Calculated properties

Task: estimate the LAK result for a neutral Zr-on-Hf antisite in HfZrC2 (P4/mmm) (32-atom cell, from the pure elements) (remark: doubtful: it includes the strain energy of another functional's geometry).
Answer: energy of formation 0.3 eV

Task: estimate the PET-OMat-S (machine-learned potential) result for the neutral Ge_i defect in Ge4N4OS (Cm) (30-atom cell, from the pure elements).
Answer: energy of formation 2.8 eV

Task: estimate the PET-OMAD-S (machine-learned potential) result for the neutral N_C defect in CNNb2 (P3m1) (36-atom cell, from the pure elements) (remark: doubtful: it relaxed to a cell whose proportions differ from the given one's by over 8%).
Answer: energy of formation -1.8 eV

Task: estimate the PBEsol result for the neutral v_Ge defect (site 6 of 7) in Ge7Si3 (Cm) (30-atom cell, Si-rich) (remark: doubtful).
Answer: energy of formation 2.2 eV

Q: What does SevenNet-0 (machine-learned potential) give for the neutral Si_Sn defect (site 1 of 2) in C5Si3Sn2 (Cm) (30-atom cell, from the pure elements)?
A: The energy of formation is -2.1 eV.

Q: What does MACE-MPA-0+D3(BJ) (machine-learned potential) give for the neutral Al_Sb defect (site 6 of 6) in Al5GaSb6 (Pm) (24-atom cell, from the pure elements)?
A: The energy of formation is 1.8 eV.

Q: What does PBEsol give for a neutral Al-on-V antisite (5-fold site) in AlVC2 (P3m1) (32-atom cell, from the pure elements) (remark: doubtful: it includes the strain energy of another functional's geometry)?
A: The energy of formation is 0.9 eV.

Q: What does SevenNet-0 (machine-learned potential) give for a neutral Nb vacancy in A15 Nb3Pt (Pm-3n) (32-atom cell, Nb-rich)?
A: The energy of formation is 2.1 eV.

Task: estimate the MACE-MPA-0 (machine-learned potential) result for a neutral O vacancy in spinel CdIn2O4 (Fd-3m) (28-atom cell, from the pure elements).
Answer: energy of formation 4.2 eV

Q: What does PBE give for the neutral Bi_Sc defect (site 1 of 2) in BiFeO6Sc2 (R3) (40-atom cell, from the pure elements)?
A: The energy of formation is 6.5 eV.

Q: What does PET-OMat-S (machine-learned potential) give for the neutral v_K defect (site 2 of 2) in Cl5K4Na (C2/m) (30-atom cell, from the pure elements)?
A: The energy of formation is 3.6 eV.

Q: What does PBE give for the neutral v_As defect in As4Cd3Li4Zn (P-43m) (24-atom cell, from the pure elements)?
A: The energy of formation is 2.2 eV.

Task: estimate the r2SCAN result for the neutral v_Ga defect (next to 4 P) in AsGa4P3 (Amm2) (32-atom cell, from the pure elements).
Answer: energy of formation 4.7 eV

Q: What does r2SCAN+D4 give for the neutral P_Ga defect (next to 1 As and 3 P) in As3Ga2In4P3 (Cm) (36-atom cell, from the pure elements) (remark: doubtful: it includes the strain energy of another functional's geometry)?
A: The energy of formation is 2.6 eV.

Task: estimate the SevenNet-l3i5+D3(BJ) (machine-learned potential) result for the neutral v_O defect (next to 1 Hf and 1 Zr) in HfO8Zr3 (I-42m) (24-atom cell, from the pure elements).
Answer: energy of formation 6.1 eV

Q: What does PET-MAD-S 1.6+D3(BJ) (machine-learned potential) give for the neutral v_Sb defect (site 2 of 3) in BiSb3Se2Te4 (P1) (30-atom cell, from the pure elements)?
A: The energy of formation is 1.6 eV.

Q: What does PBEsol give for the neutral Ta_Nb defect in NbO8TaY2 (C2) (48-atom cell, from the pure elements)?
A: The energy of formation is -0.5 eV.

Task: estimate the PBE result for the neutral v_O defect (next to 4 Zn) in CdMgO4Zn2 (P3m1) (32-atom cell, from the pure elements) (remark: doubtful: it includes the strain energy of another functional's geometry).
Answer: energy of formation 3.6 eV

Task: estimate the PET-OMAD-S (machine-learned potential) result for neutral antisite vanadium on the molybdenum sublattice in MoN2V (P-3m1) (36-atom cell, from the pure elements).
Answer: energy of formation -1.2 eV

Task: estimate the PET-OMAD-S (machine-learned potential) result for the neutral N_i defect in AlGa5N4P2 (P3m1) (36-atom cell, from the pure elements).
Answer: energy of formation 1.4 eV

Task: estimate the r2SCAN result for the neutral v_Te defect (next to 3 Ge and 3 Sb) in a sheet of GeSb2SeTe3 (28-atom cell, from the pure elements) (remark: doubtful: it includes the strain energy of another functional's geometry).
Answer: energy of formation 1.6 eV

Q: What does LDA give for the neutral v_Bi defect in bismuth(III) telluride (R-3m) (35-atom cell, Te-rich) (remark: doubtful: it includes the strain energy of another functional's geometry)?
A: The energy of formation is 2.0 eV.

Q: What does PBE+D3(BJ) give for the neutral v_W defect (next to 6 Te) in SeTeW (P-6m2) (24-atom cell, from the pure elements)?
A: The energy of formation is 2.4 eV.

Q: What does PBE+rVV10L give for a neutral Ga-on-Sb antisite (next to 2 Al and 2 Ga) in InGa2AlSb4 (Pmm2) (under -1.6% of biaxial strain in the (001) plane ({001} on the underlying tetragonal axes), 32-atom cell, from the pure elements) (remark: doubtful: it includes the strain energy of another functional's geometry)?
A: The energy of formation is 1.2 eV.

Task: estimate the revPBE result for the neutral Sn_i defect in GeSn (P2_1/m) (24-atom cell, Sn-rich) (remark: doubtful: it includes the strain energy of another functional's geometry).
Answer: energy of formation 2.5 eV

Q: What does PBEsol give for a neutral Mg vacancy (site 3 of 3) in Mg5ZnO6 (C2/m) (24-atom cell, from the pure elements) (remark: doubtful: it includes the strain energy of another functional's geometry)?
A: The energy of formation is 8.3 eV.

Q: What does PBEsol give for the neutral v_Cu defect in CaCuO2 (P4/mmm) (32-atom cell, from the pure elements) (remark: doubtful)?
A: The energy of formation is 1.4 eV.

Task: estimate the PET-OMat-S (machine-learned potential) result for the neutral v_Pd defect in iron palladium (P6_3/mmc) (36-atom cell, Fe-rich).
Answer: energy of formation 1.8 eV

Q: What does PBE give for the neutral Si_Ge defect (6-fold site) in Ge2IrNi3Si2 (I4mm) (32-atom cell, from the pure elements)?
A: The energy of formation is -0.6 eV.

Task: estimate the PBE result for the neutral As_In defect in AlAs3GaIn (P3m1) (24-atom cell, from the pure elements) (remark: doubtful: it includes the strain energy of another functional's geometry).
Answer: energy of formation 1.4 eV

Task: estimate the MACE-MPA-0 (machine-learned potential) result for the neutral v_Bi defect (site 1 of 2) in Bi2GeSb2Te7 (P3m1) (48-atom cell, from the pure elements) (remark: doubtful: it includes the strain energy of another functional's geometry).
Answer: energy of formation 1.7 eV

Task: estimate the BLYP result for the neutral v_Ge defect in germanium triphosphide (R-3m) (32-atom cell, Ge-rich) (remark: doubtful: it includes the strain energy of another functional's geometry).
Answer: energy of formation 0.2 eV